Calculated properties

crystal, space group, case, functional, E_vac − EF [eV]
LaNiRuSi2 (001), #119, terminated by half a plane of La over Si, DFT-r2SCAN, 2.2